Calculations on diffusion of the pair of substitutional As and a vacancy on Si sites along the Σ5 (310)[001] symmetric tilt grain boundary in fluorite NiSi2 with GGA-PBEsol (remark: not checked against measurements) yield a segregation energy from the same defect in bulk NiSi2 (negative if bound) of -0.37 eV.
With PBEsol on r²SCAN geometries, we obtain for Hf_Mo in a-MoN (averaged over the different sites) (remark: not checked against measurements; a learned potential made the glass; some hops differ from the host atom's; sites were chosen for an easy hop of the host's atom) a binding energy to a neighbouring Mo vacancy (positive if they attract) of 0.44 eV and an activation energy of the vacancy hop relative to Mo's own (barrier difference less binding) of -0.85 eV.
Calculations on the step along [001] on the (110) surface of cubic Cu (Fm-3m) (single-layer height, without reconstruction) with r²SCAN+rVV10 on rescaled PBEsol geometries (remark: this method missed its lab check; not converged with the slab's thickness or the k-mesh; sensitive to numerical error, as the lowest step costs so little) yield a ratio of step energies (this one's per length to that of the step along [1-10]) of 6.47.
Calculations on the reaction Rh(MeCp)(chd)* → Rh(cyclo[CH2CHCHCHCHCH])(MeCp)* + H* on Rh(211) precovered with 7.9 O per nm² (1.78 nm² cell, chd: 1,3-cyclohexadiene) with r²SCAN+rVV10//rev-vdW-DF2 (remark: the same calculation in rev-vdW-DF2 missed its lab check on clean surfaces' barriers; the surface itself rearranges; the layer rearranges into a higher form than its reference, and a lower one may exist; the slab's lower magnetic state isn't used; it binds differently on the clean surface; the clean surface's value is doubtful) yield an energy of the transition state less that on the clean surface, both relative to the gas of 2.54 eV.
Calculations on the aqueous conversion of [Cd(C6H4O2)2(H2O)2]²⁻ (distorted trigonal bipyramidal, singlet, ligand bound by 3 phenolic O) to [Cd(C6H4O2)(C6H5O2)(OH)]²⁻ (tetrahedral, singlet, ligand bound by 3 phenolic O, protonated at phenolic O) (balanced by liquid water; ligand, in any protonation state: catecholate) with PBE0-D3(BJ)/SMD//B3LYP-D4 with no outer waters (remark: not checked against measurements) yield a standard Gibbs energy change at 25 °C of -2.8 kJ/mol.
With HISS, we obtain for a Ge–P defect pair (Ge_Si–P_Si) in β-Si3N4 (net spin moment: 0 μB for charge -1, 1 μB for charge -2, metastable defect configuration for charge -2) (remark: it has rearranged away from the named sites; one charge is never the lowest (negative U); such values missed their lab check) a vertical photoionization energy (electron release from charge -2) of 2.14 eV and a vertical emission energy if radiative (hole capture at charge -2) of 4.49 eV.
Calculations on interstitial N in the Mo(100) subsurface (1.3 N nm⁻², minimum-energy site for 2.15 Å ≤ depth ≤ 4.3 Å) with RPBE on rescaled rev-vdW-DF2 geometries (remark: the same calculation in rev-vdW-DF2 missed its lab check on pure metals; reference state: run without spin, though it may be magnetic) yield an energy relative to N on the surface of 2.60 eV.
Calculations on P21/c HfO2 with S substituting for 6.25% of the anions (fully relaxed Hf32O60S4 supercell) with GGA-PBEsol (remark: not checked against measurements) yield a mean optical permittivity of 5.47.
Calculations on V segregant at the Ta-terminated Cu(111)/WC-type TaN(0001) coincidence interface (solute coverage 1 atom per 0.66 nm², 4:3 coincidence cell, 30° rotation, TaN strained -0.6% and -0.6%) with r²SCAN (remark: this method missed its lab check; an idealized interface, with no sites tried inside the TaN; the host has moments that may be an artifact; the conductor would break within itself first) yield a Rice-Wang change in the work of separation per solute atom (negative if embrittling) (solute on the Cu fracture surface) of 0.49 eV and a change in the work of separation per area (solute on the Cu fracture surface) of 0.12 J/m².
With HSE06 ΔSCF on r²SCAN+rVV10 geometries, we obtain for a Ti atom (bonded to 4 O, and to 3 O of the surface) of intact adsorbed Ti(OMe)4 on clean α-Al2O3(0001) (θ = 0.73 nm⁻²) (remark: not checked against measurements; less sure, as electrons probably drifted into a level that the hole pulls down; less sure for a transition metal in a compound) a core-level Ti 2p3/2 binding-energy shift (relative to Ti bonded to 4 O in gaseous Ti(OMe)4) of 0.97 eV.
Calculations on the recoil ejection of Cl from the surface of initially bare GaAs(110), then modified (added Cl: 1.5 per nm²) (kick along the outward normal to the Cl atom, which has 1 Cl-Ga bond to the surface and is outermost, 1.35 nm² cell at 0 K) with r²SCAN yield a length of its Cl-Ga bond to the surface (before the kick) of 2.18 Å, a Bader charge of the kicked Cl (before the kick) of -0.61 e and a mean Bader charge of the Ga bonded to it (before the kick) of 0.93 e.
Calculations on a C atom (bonded to 3 H and N; C-N 1.45 Å; one of 2 alike) of intact adsorbed Ti(NMe2)4 on clean NiAl(110) (θ = 1.08 nm⁻²) with PBEsol ΔSCF on r²SCAN+rVV10 geometries (remark: not checked against measurements; the hole is probably overscreened in this small cell; a charge-transfer final state, so the main line may lie higher) yield a core-level C 1s binding-energy shift (relative to C bonded to 3 H and N in gaseous Ti(NMe2)4, a mean over 8 such atoms, after adding the adsorbate-free surface's work function) of 0.39 eV.